Zr4Ru3Rh in #47 by DFT (r2SCAN) → plasma frequency 4.54 eV, Fermi-surface rms average of vF 5.18 ×10⁵ m/s, ρ0λ product 13.6 ×10⁻¹⁶ Ω m², lowest free-carrier plasma energy 4.15 eV, maximum Drude plasma frequency 4.87 eV, product of bulk resistivity and mean free path (ρ0λ) along the optimal axis 12.0 ×10⁻¹⁶ Ω m²
ScZrNi4In2 in #187 by DFT (r2SCAN) → plasma frequency 4.16 eV, Fermi-surface rms average of vF 3.69 ×10⁵ m/s, ρ0λ product 11.2 ×10⁻¹⁶ Ω m², lowest free-carrier plasma energy 3.76 eV, maximum Drude plasma frequency 4.34 eV, product of bulk resistivity and mean free path (ρ0λ) along the optimal axis 10.1 ×10⁻¹⁶ Ω m²
Ti2Mn3Ru in #194 by DFT (r2SCAN) → plasma frequency 1.74 eV, Fermi-surface rms average of vF 1.79 ×10⁵ m/s, ρ0λ product 31.6 ×10⁻¹⁶ Ω m², lowest free-carrier plasma energy 1.59 eV, maximum Drude plasma frequency 2.01 eV, product of bulk resistivity and mean free path (ρ0λ) along the optimal axis 25.0 ×10⁻¹⁶ Ω m²
Y2Ni3 in Immm by DFT (r2SCAN) → plasma frequency 3.14 eV, Fermi-surface rms average of vF 2.56 ×10⁵ m/s, ρ0λ product 14.3 ×10⁻¹⁶ Ω m², lowest free-carrier plasma energy 2.78 eV, maximum Drude plasma frequency 3.57 eV, product of bulk resistivity and mean free path (ρ0λ) along the optimal axis 11.5 ×10⁻¹⁶ Ω m²
Ti4GaGe7 in #119 by DFT (r2SCAN) → plasma frequency 2.41 eV, Fermi-surface rms average of vF 4.13 ×10⁵ m/s, ρ0λ product 36.2 ×10⁻¹⁶ Ω m², lowest free-carrier plasma energy 1.53 eV, maximum Drude plasma frequency 2.74 eV, product of bulk resistivity and mean free path (ρ0λ) along the optimal axis 28.0 ×10⁻¹⁶ Ω m²
Sc2RhIr in P4/mmm by DFT (r2SCAN) → plasma frequency 4.21 eV, Fermi-surface rms average of vF 6.76 ×10⁵ m/s, ρ0λ product 20.4 ×10⁻¹⁶ Ω m², lowest free-carrier plasma energy 4.18 eV, maximum Drude plasma frequency 4.26 eV, product of bulk resistivity and mean free path (ρ0λ) along the optimal axis 20.1 ×10⁻¹⁶ Ω m²
Ni6ZnSb in #187 by DFT (r2SCAN) → plasma frequency 2.82 eV, Fermi-surface rms average of vF 2.42 ×10⁵ m/s, ρ0λ product 16.9 ×10⁻¹⁶ Ω m², lowest free-carrier plasma energy 2.41 eV, maximum Drude plasma frequency 3.51 eV, product of bulk resistivity and mean free path (ρ0λ) along the optimal axis 10.1 ×10⁻¹⁶ Ω m²
Sr2BiTe in #63 by r²SCAN+rVV10 → plasma frequency 2.29 eV, Fermi-surface rms average of vF 4.02 ×10⁵ m/s, ρ0λ product 41.8 ×10⁻¹⁶ Ω m², lowest free-carrier plasma energy 0.99 eV, maximum Drude plasma frequency 3.46 eV, product of bulk resistivity and mean free path (ρ0λ) along the optimal axis 19.2 ×10⁻¹⁶ Ω m²
TiTaNb2C4 in #10 by DFT (r2SCAN) → plasma frequency 6.42 eV, Fermi-surface rms average of vF 7.32 ×10⁵ m/s, ρ0λ product 9.02 ×10⁻¹⁶ Ω m², lowest free-carrier plasma energy 6.19 eV, maximum Drude plasma frequency 6.54 eV, product of bulk resistivity and mean free path (ρ0λ) along the optimal axis 8.71 ×10⁻¹⁶ Ω m²
HfTa2Ga4 in #139 by DFT (r2SCAN) → plasma frequency 2.80 eV, Fermi-surface rms average of vF 4.89 ×10⁵ m/s, ρ0λ product 32.4 ×10⁻¹⁶ Ω m², lowest free-carrier plasma energy 2.64 eV, maximum Drude plasma frequency 2.88 eV, product of bulk resistivity and mean free path (ρ0λ) along the optimal axis 30.0 ×10⁻¹⁶ Ω m²
Ca2Cu4ZnGe3 in #115 by DFT (r2SCAN) → plasma frequency 5.34 eV, Fermi-surface rms average of vF 6.97 ×10⁵ m/s, ρ0λ product 12.8 ×10⁻¹⁶ Ω m², lowest free-carrier plasma energy 4.84 eV, maximum Drude plasma frequency 5.57 eV, product of bulk resistivity and mean free path (ρ0λ) along the optimal axis 11.4 ×10⁻¹⁶ Ω m²
SmIrIn2 in Cmcm by DFT (r2SCAN) → plasma frequency 4.06 eV, Fermi-surface rms average of vF 4.94 ×10⁵ m/s, ρ0λ product 15.7 ×10⁻¹⁶ Ω m², lowest free-carrier plasma energy 3.64 eV, maximum Drude plasma frequency 4.37 eV, product of bulk resistivity and mean free path (ρ0λ) along the optimal axis 13.1 ×10⁻¹⁶ Ω m²
CaFe6Ga6 in #71 by DFT (r2SCAN) → plasma frequency 2.85 eV, Fermi-surface rms average of vF 2.83 ×10⁵ m/s, ρ0λ product 18.8 ×10⁻¹⁶ Ω m², lowest free-carrier plasma energy 2.68 eV, maximum Drude plasma frequency 3.15 eV, product of bulk resistivity and mean free path (ρ0λ) along the optimal axis 16.3 ×10⁻¹⁶ Ω m²
LaNiPdSnSb in P4/nmm by DFT (r2SCAN) → plasma frequency 4.34 eV, Fermi-surface rms average of vF 6.22 ×10⁵ m/s, ρ0λ product 17.0 ×10⁻¹⁶ Ω m², lowest free-carrier plasma energy 3.83 eV, maximum Drude plasma frequency 4.58 eV, product of bulk resistivity and mean free path (ρ0λ) along the optimal axis 15.0 ×10⁻¹⁶ Ω m²
LaPtBi in #186 by r²SCAN+rVV10 → plasma frequency 0.87 eV, Fermi-surface rms average of vF 2.58 ×10⁵ m/s, ρ0λ product 218 ×10⁻¹⁶ Ω m², lowest free-carrier plasma energy 0.58 eV, maximum Drude plasma frequency 0.98 eV, product of bulk resistivity and mean free path (ρ0λ) along the optimal axis 182 ×10⁻¹⁶ Ω m²
V7Zn in R-3m by DFT (r2SCAN) → plasma frequency 3.96 eV, Fermi-surface rms average of vF 2.95 ×10⁵ m/s, ρ0λ product 9.89 ×10⁻¹⁶ Ω m², lowest free-carrier plasma energy 3.88 eV, maximum Drude plasma frequency 4.11 eV, product of bulk resistivity and mean free path (ρ0λ) along the optimal axis 9.22 ×10⁻¹⁶ Ω m²